Q: What does SevenNet-0 (machine-learned potential) give for a (10-10)-oriented FeMn3Te4 surface in P-3m1, No. 164 (7.1 Å slab)?
A: The surface formation energy is 0.4 J/m^2.

Q: What does SevenNet-0 (machine-learned potential) give for a (001)-oriented TcAgO4 surface in I4_1/a, No. 88 (8.3 Å slab)?
A: The surface formation energy is 0.1 J/m^2.

Task: estimate the SCAN result for a (11-20)-oriented YNaF4 surface in R-3m, No. 166 (7.9 Å slab) (remark: doubtful: it includes the strain energy of another functional's geometry).
Answer: surface formation energy 0.6 J/m^2

Task: estimate the PW91 result for a (0001)-oriented 4H-Ag surface (16.5 Å slab) (remark: doubtful: it includes the strain energy of another functional's geometry).
Answer: surface formation energy 0.7 J/m^2
When Ag (Fm-3m) is measured, the mean surface energy is 1.14 J/m².

Q: What does revPBE give for a (001)-oriented NiCoSi2 surface in P2_1, No. 4 (4.4 Å slab) (remark: doubtful: it includes the strain energy of another functional's geometry)?
A: The surface formation energy is 1.3 J/m^2.

Task: estimate the PET-OMAD-S (machine-learned potential) result for the (11-20) surface of delafossite CuRhO2 in R-3m (4.6 Å film).
Answer: surface formation energy 1.5 J/m^2

Q: What does PBEsol give for a (100)-oriented GaLiS2 surface in Pna2_1, No. 33 (16.4 Å slab)?
A: The surface formation energy is 0.6 J/m^2.

Q: What does r2SCAN+D3(BJ) give for the (11-20) surface of CdIn4As4S in R3m (8.7 Å film) (remark: doubtful: it includes the strain energy of another functional's geometry)?
A: The surface formation energy is 0.6 J/m^2.

Task: estimate the PET-OMat-S (machine-learned potential) result for a (10-10)-oriented wurtzite BN surface (8.9 Å slab).
Answer: surface formation energy 2.0 J/m^2

Q: What does RPBE give for a (0001)-oriented C40 VSi2 surface in P6_222, No. 180 (10.6 Å slab) (remark: doubtful: it includes the strain energy of another functional's geometry)?
A: The surface formation energy is 2.0 J/m^2.

Task: estimate the r2SCAN result for the (101) surface of Bi2O2Te in I4/mmm (11.4 Å film).
Answer: surface formation energy 0.4 J/m^2

Task: estimate the PBE result for a (11-20)-oriented Nb2SC MAX phase surface (8.2 Å slab) (remark: doubtful: it includes the strain energy of another functional's geometry).
Answer: surface formation energy 2.0 J/m^2

Q: What does PBEsol give for the (100) surface of Cd3SeTe2 in I-4m2 (6.7 Å film)?
A: The surface formation energy is 0.3 J/m^2.

Q: What does PBE give for a (010)-oriented W2NbTaO8 surface in Cmm2, No. 35 (10.5 Å slab) (remark: doubtful: it includes the strain energy of another functional's geometry)?
A: The surface formation energy is 1.4 J/m^2.

Task: estimate the WC result for the (100) surface plane of TiO2(B) (17.6 Å slab) (remark: doubtful: it includes the strain energy of another functional's geometry).
Answer: surface formation energy 0.8 J/m^2
Experimentally, TiO2 (rutile, P42/mnm) has a mean surface energy of 2.2 J/m² (surface enthalpy).

Q: What does PET-OMAD-S (machine-learned potential) give for the (100) surface of AlGaN2 in Pca21 (13.7 Å film)?
A: The surface formation energy is 2.0 J/m^2.

Task: estimate the PBE result for a (11-20)-oriented Al5P3As2 surface in R3m, No. 160 (3.9 Å slab) (remark: doubtful: it includes the strain energy of another functional's geometry).
Answer: surface formation energy 0.7 J/m^2

Q: What does SevenNet-0+D3(BJ) (machine-learned potential) give for a (010)-oriented TiSiO4 surface in Cmmm, No. 65 (9.5 Å slab)?
A: The surface formation energy is 1.4 J/m^2.

Task: estimate the PET-OMat-S (machine-learned potential) result for a (11-20)-oriented ZnLi2 surface in R3m, No. 160 (7.1 Å slab).
Answer: surface formation energy 0.5 J/m^2

Task: estimate the LDA result for the (010) surface of FeCoNi in Imm2 (8.7 Å film).
Answer: surface formation energy 3.0 J/m^2

Task: estimate the PBE result for a (100)-oriented Ga6P5As surface in C2, No. 5 (17.6 Å slab).
Answer: surface formation energy 0.7 J/m^2

Q: What does CHGNet 0.3.0 (machine-learned potential) give for a (0001)-oriented corundum-type Ti2O3 surface in R-3c, No. 167 (9.3 Å slab)?
A: The surface formation energy is 0.7 J/m^2.

Task: estimate the LDA result for a (100)-oriented ZrO2 surface in P4_2/nmc, No. 137 (3.6 Å slab).
Answer: surface formation energy 1.2 J/m^2
Experiment gives ZrO2 (tetragonal, P42/nmc) a mean surface energy of 0.9 J/m² (powder, nanostructure, surface enthalpy, nanocrystalline, area from XRD crystallite size, oxide melt solution calorimetry).

Task: estimate the PET-MAD-S 1.6 (machine-learned potential) result for a (010)-oriented Ga3InAs4 surface in Cm, No. 8 (6.2 Å slab).
Answer: surface formation energy 0.6 J/m^2

Q: What does PBEsol give for a (110)-oriented chalcopyrite ZnGeAs2 surface (6.1 Å slab)?
A: The surface formation energy is 0.7 J/m^2.

Task: estimate the PBE result for a (100)-oriented BiSbTe3 surface in Immm, No. 71 (4.6 Å slab).
Answer: surface formation energy 0.1 J/m^2

Task: estimate the MACE-MPA-0 (machine-learned potential) result for a (10-10)-oriented layered hexagonal AlN surface in P6_3/mmc, No. 194 (8.6 Å slab).
Answer: surface formation energy 1.7 J/m^2

Task: estimate the PBEsol result for the (100) surface of CoNiCu in Imm2 (4.9 Å film).
Answer: surface formation energy 2.5 J/m^2

Task: estimate the EAM (force field) result for a (10-10)-oriented L11 CuNi surface (5.0 Å slab).
Answer: surface formation energy 2.8 J/m^2

Q: What does PET-OMat-S (machine-learned potential) give for the (11-20) surface of K2PtSi2 in P-3m1 (8.6 Å film) (remark: doubtful: the cells may differ in a second way, such as a distortion that only some of them made, so their differences needn't come from the stated change)?
A: The surface formation energy is 0.2 J/m^2.

Q: What does PBEsol give for the (100) surface of RbLiS in P4/nmm (13.1 Å film)?
A: The surface formation energy is 0.4 J/m^2.

Q: What does PET-OMat-S (machine-learned potential) give for a (10-10)-oriented Ni2CoSi6 surface in P-3m1, No. 164 (9.9 Å slab)?
A: The surface formation energy is 1.5 J/m^2.